According to r2SCAN+rVV10, InGeSe3(0001) (P-31m) has a surface energy of 0.1 J/m². At the r2SCAN level, Mn2La2O3Se2(105) (I4/mmm) (remark: may be polar) shows a surface energy of 1.0 J/m². At the r2SCAN level, TiBa3O5(301) (I4/mcm) (remark: may be polar) shows a surface energy of 0.8 J/m². At the r2SCAN level, CuGdS2(102) (P21/c) shows a surface energy of 0.5 J/m². According to PBEsol, Al3NiZr2(21-31) (R-3m) (spin polarization neglected) has a surface energy of 2.1 J/m². At the r2SCAN level, OsTaTi4(10-1) (C2/m) shows a surface energy of 2.2 J/m². At the PBEsol level, AlSc3N2(20-21) (P63/mmc) shows a surface energy of 1.6 J/m². According to r2SCAN+rVV10, BiSrBS4(101) (C2/m) has a surface energy of 0.4 J/m². At the r2SCAN+U level, inverse spinel Fe2NiO4(110) (Imma) (remark: may be polar) shows a surface energy of 1.6 J/m². According to r2SCAN, Zr4AsTe5(100) (C2/m) has a surface energy of 0.3 J/m². At the r2SCAN level, Al9Co3Nd2(111) (Cmcm) (spin polarization neglected) shows a surface energy of 1.7 J/m². At the r2SCAN+rVV10 level, NbScSr2O6(010) (P21/c) shows a surface energy of 1.5 J/m².